Calculated properties

According to rev-vdW-DF2//r2SCAN+rVV10, the reaction Ru(C6H6)(chd) → Ru(chd)* + C6H6* (Ru(C6H6)(chd) = (benzene)(1,3-cyclohexadiene)ruthenium) at a full inhibitor layer of bis(dimethylamino)dimethylsilane (bound by SiMe2(NMe2)2 → SiC4H12N* + C2H6N*; 1.1 per nm²) on bare TiN(100) slab (1.78 nm² supercell) (remark: not checked against measurements; an unconfirmed saddle) has a transition-state energy (relative to the separated reactants) of 1.23 eV and a shift of the transition-state energy by the inhibitor (inhibited less uninhibited surface, each at its best site) of 1.92 eV. At the r2SCAN+rVV10 level, the reaction Zn-O + HF → Zn-F + H-O of one molecule with one Zn-O bond in amorphous InGaZnO4 (at one 1.99 Å bond picked as typical, with the attacked Zn bonded to 4 O, and the leaving O to 3 Zn and 1 In at angles of 107°, 108° and 126° to the bond) (remark: this method missed its lab check on reaction energies; a learned potential made the glass; other bonds change too; the search is unsure in glasses with a metal; the molecule falls apart with no barrier) shows a reaction energy (from the free gas and the empty glass, negative if favourable) of 0.05 eV. At the r2SCAN+rVV10 level, a single Ru adatom on Mo(110) with Pt in a quarter of its top layer (remark: this method missed its lab check on metal adatoms; the added element's arrangement is assumed) shows an adsorption energy from the free atom (negative if bound) of -6.019 eV. At the ωB97X-D3(BJ) level, gaseous Si(OMe)2(OiPr)⁺ (singlet, cation of: isopropoxodimethoxosilicon) shows a Hirshfeld charge on the Si atom of 0.81 e, a Hirshfeld charge on each methoxo ligand of 0.04 e and a Hirshfeld charge on the isopropoxo ligand of 0.10 e. According to r2SCAN+rVV10//rev-vdW-DF2, the decomposition of adsorbed Al(N(CH3)2)Br2 to adsorbed Al(N(CH3)2)Br and an adsorbed bromine atom on the aluminum-terminated (110) surface of γ-TiAl (remark: the same calculation in rev-vdW-DF2 missed its lab check; the slab's lower magnetic state isn't used) has an activation barrier from the adsorbed reactant of 0.20 eV and an energy of the transition state relative to the gas-phase reactant of -2.47 eV. According to r2SCAN-D4//ωB97X-D3(BJ), dissociative electron ionisation of an isolated GeOBr molecule giving neutral GeO, Br⁺ and 2 outgoing electrons (remark: not checked against measurements) has a thermochemical threshold energy at 0 K of 13.04 eV. According to DFT-r2SCAN, a free-standing 0.76 nm diameter [110] nanowire of Cu [Fm-3m] (10 atoms per repeat) (remark: not checked against measurements) has an excess energy over the bulk crystal (0 K) of 0.695 eV/atom and an excess energy per nominal surface area (0 K) of 1.85 J/m². At the PBEsol ΔSCF on r2SCAN+rVV10 geometries level, a C atom (in C2H6Al; bonded to 3 H and Al; one of 2 alike) of the adsorbed product of the step O-H* + AlMe3 → O-AlMe2* + CH4 on α-Al2O3 (0001) (hydroxylated, bridging OH: 15.3 nm⁻²) (0.73 nm⁻² coverage) (remark: not checked against measurements; the product may have lower forms) shows a core-level C 1s binding-energy shift (relative to C bonded to 3 H and Al in gaseous AlMe3) of -2.50 eV. According to ωB97M-V//ωB97X-D3(BJ), gaseous SiH2(OiPr) (name: dihydrido(isopropoxo)silicon) (remark: not checked against measurements) has a vertical ionization energy of 7.72 eV, an adiabatic ionization energy of 6.67 eV, a vertical electron affinity of 0.59 eV, an adiabatic electron affinity of 1.38 eV and an anion vertical detachment energy of 2.06 eV. At the RPBE//r2SCAN+rVV10 level, the removal of one surface atom as H2O(g) on initially bare wurtzite ZnO(10-10), after adsorbing 17.9 H per nm² (1.34 nm² cell) (remark: not checked against measurements; a rebuilt layer, which a real surface needn't reach; an upper bound) shows a removal energy (at the easiest site found, with any ligands taken from the surface) of 0.19 eV. According to RPBE on rescaled r2SCAN geometries, an additional O atom in a-Ta50N32O18 (without zero-point correction, top of the lowest-barrier long-range migration path in one cell, tantalum neighbors at 1.94, 2.01 and 2.10 Å) (remark: not checked against measurements; exchange with the host's own atoms wasn't searched, and may be easier; for H in metallic glasses such barriers are mostly above the measured ones; a learned potential made the glass) has an activation energy of permeation (per atom, from triplet O2 gas) of -0.94 eV and an activation energy of diffusion of 2.32 eV. According to CCSD(T)//ωB97X-D3(BJ), the protolytic elimination of C2H6 from Al(C2H5)3 + HCl to form Al(C2H5)2Cl in the gas phase (remark: the same calculation in ωB97M-V missed its lab check on activation energies) has an activation enthalpy at 298 K (from separated reactants, singlet path) of -4.4 kJ/mol. According to DFT-r2SCAN, C on O's site next to N on O's site in HfZrO4 [Pc] (an ordered alloy, in its lowest form at each charge) (remark: not checked against measurements) has a relaxation volume (charge +1, Fermi level at the valence band top) of 5.5 Å³, a relaxation volume (charge +1, Fermi level at the conduction band bottom) of 7.6 Å³, a slope of the formation energy with tensile biaxial strain in the (001) plane (charge +1, Fermi level at the valence band top) of -305 meV/% and a slope of the formation energy with tensile strain under uniaxial stress along [100] (charge +1, Fermi level at the valence band top) of -133 meV/%. According to DFT (LDA), ML SnTe (structure type: SnS) (fixed-cell homogeneous polarization reversal path at a biaxial strain of +1%) (remark: not checked against measurements) has a switching barrier of 0.07 meV per 4-atom cell. According to DFT-r2SCAN, amorphous indium gallium zinc oxide (In:Ga:Zn = 2:2:1 in atomic ratio) with interstitial hydrogen (-1 charge state, H–In bond lengths 1.89 Å and 2.00 Å, shortest H···O distance 2.52 Å) (remark: a learned potential made the glass; this method's wavenumbers just missed their lab check) has a highest harmonic wavenumber of H of 1360 cm-1 and a Bader charge of H of -0.47 e. According to r2SCAN+rVV10, 50% Zr-substituted polar orthorhombic HfO2 (Pca21) with layer-by-layer dopant filling of adjacent cation planes normal to b (no applied stress or strain, modeled with a Hf16Zr16O64 cell) has a volume per cation site of 33.49 Å³ and a mean polar displacement of the anions from their fluorite sites of 0.287 Å. At the r2SCAN+rVV10 level, the etch step NF3(g) → F (on 3 W) + NF2 (on 1 W) (NF3 breaking its N-F bond) on bare WC(0001), ending in W (0.88 nm² surface cell) shows a F-N distance at the transition state (a bond that the reaction breaks) of 1.62 Å and a lower bound on the transition state's imaginary frequency of 347 cm-1. At the DFT-r2SCAN level, D03 Ni3Sb (geometry optimized at the r²SCAN level) (remark: the lattice has imaginary phonons at 295 K in one or more functionals) shows a product ρλ of resistivity and mean free path (constant mean free path) of 6.77 ×10⁻¹⁶ Ω m². According to RPBE//rev-vdW-DF2, the step HI* + Cl* → HCl* + I* on the (110) facet of W (remark: not checked against measurements) has a reaction energy (each species adsorbed separately) of -0.16 eV. According to r2SCAN+rVV10, the 180° ferroelectric domain wall parallel to (010) in the polar orthorhombic (Pca2_1) phase of Zr0.982Si0.018O2 (inverted tetragonal order, polar layers lined up across the wall, wall region of Pbca type, single disorder realization, 168 sites) has a lattice constant a (of a single domain) of 5.280 Å, a lattice constant b (of a single domain) of 5.052 Å and a lattice constant c (of a single domain) of 5.076 Å. At the RPBE//rev-vdW-DF2 level, splitting of chemisorbed SiH2N(CH3)2 into adsorbed SiHN(CH3)2 and a hydrogen adatom on Si-terminated NbSi2(10-12) shows an activation barrier from the adsorbed reactant of 0.43 eV. According to PBE0-D3(BJ) on r2SCAN+rVV10 geometries, one Ar atom in glassy SiO2 (at the bottleneck of one simulation cell, within a ring of 7 Si and 7 O, centered 2.08 Å from the nearest atom of the unperturbed glass, shortest contact Ar···O 2.70 Å) (remark: not checked against measurements; a learned potential made the glass) has a barrier to permeation (highest point of the easiest path through the glass, relative to the free gas) of 1.08 eV and a barrier to diffusion (highest point of the easiest path through the glass, relative to the lowest site) of 1.29 eV. At the r2SCAN+rVV10 level, a single Co adatom on 1 ML pseudomorphic Mo/Ta(110) (remark: not checked against measurements; the added element's arrangement is assumed) shows a hopping diffusion barrier in the easiest direction of 0.418 eV and a barrier for exchange with a surface atom of 0.896 eV. According to DFT-PBEsol, Pd2Si3Y3 [#63] (r2SCAN-optimized geometry with lattice parameters a < b < c) has a mean Fermi velocity of 4.04 ×10⁵ m/s. At the r2SCAN+rVV10 level, the etch step (*Ge)GeCl3 + Cl(g) → *Ge• + GeCl4(g) (Cl• breaking the last Ge-Ge back bond; once the site has reacted with 2 Cl2) on Ge(100)-(2×1), with one Cl on each dimer atom (1.28 nm² cell) (remark: this method missed its lab check on barriers; includes the strain of a crowded layer; semilocal DFT tends to lower or remove radicals' barriers; without the halogen atom's spin-orbit coupling) shows a transition-state energy (relative to the separated reactants) of -0.02 eV. According to PBEsol (partly with r2SCAN force constants) + 3- and 4-phonon and isotope scattering, BN [#216] (remark: not checked against measurements) has a mean phonon scattering rate at 300 K (3 THz) of 5.9 ns⁻¹, a mean phonon scattering rate at 300 K (4 THz) of 8.8 ns⁻¹, a mean phonon scattering rate at 300 K (6 THz) of 18 ns⁻¹, a mean phonon scattering rate at 300 K (8 THz) of 23 ns⁻¹, a mean phonon scattering rate at 300 K (12 THz) of 37 ns⁻¹ and a mean phonon scattering rate at 300 K (16 THz) of 69 ns⁻¹. According to DD-RSH-CAM, Ga on Li's site in ferroelectric LiNbO3 [R3c] has a transition level above valence band (+2/+1) of 5.17 eV and a transition level below conduction band (+2/+1) of 1.12 eV. At the harmonic transition-state theory on rev-vdW-DF2 level, the reaction TiF4* + SiCl3* → TiF3* + SiCl3F* on Si-terminated C49-TiSi2(021) (axes a < c < b) (remark: this method missed its lab check on barriers; the saddle is only one stage's, and another may be higher; DFT didn't follow the whole path) shows a log10 of the forward rate constant in s⁻¹ (200 °C, per site at unit coverages) of 4.3, a log10 of the forward rate constant in s⁻¹ (300 °C, per site at unit coverages) of 5.5 and a log10 of the forward rate constant in s⁻¹ (400 °C, per site at unit coverages) of 6.4. According to r2SCAN+rVV10, polar orthorhombic (Pca21) HfO2 with Ce on 12.5% of the cation sites, with the dopants filling adjacent cation planes in turn, normal to the polar phase's c axis (stress-free, Hf28Ce4O64 cell, lowest unconstrained path found for polarization reversal in 32 formula units) (remark: not checked against measurements) has a switching barrier of 49.1 meV per formula unit. At the r2SCAN on HSE06 geometries level, the vacancy–B complex (Va(N)–B(Si)) in β-N4Si3 (charge +1, spin 1/2, on the N site with 3 Si at a mean 1.73 Å, about Cs symmetry, nucleus: N with 3 Si at 1.73 to 1.75 Å, 3.36 Å from the atom with the most spin, mean of 2 alike) (remark: this charge is never the stable one) shows a quadrupole coupling eQVzz/h of ¹⁴N of -1.94 MHz and a net spin on the atom (in its Voronoi cell) of 0.024 electrons. According to r2SCAN+rVV10, one Nb atom on free-standing monolayer graphene with three missing atoms forming a trivacancy (adsorption minimum, periodically repeated 69-atom sheet) has a work function (on the atom's side) of 4.44 eV. At the r2SCAN+rVV10 level, 4-atom cobalt cluster on the (111) surface of silver (adsorption only, no surface reaction) (remark: this method missed its lab check) shows an energy of the heaped or upright form less the flat-lying form of 0.37 eV.